Task: estimate the r²SCAN result for Au substituting for Pt in PtCoO2 (R-3m) (1 in 7).
Answer: cell length a 2.832 Å, cell parameter along the c axis 17.84 Å, average distance from the dopant site to its 2 nearest neighbors 2.051 Å and ΔV/V (per-atom volumes) 1.025 %